Calculated properties

Q: What does LDA give for Al2Ga3NP4 (C2, no. 5) (remark: doubtful: it includes the strain energy of another functional's geometry)?
A: The energy of mixing from Al5NP4 and Ga5NP4 in the I-4 structure is -15.99 meV/atom.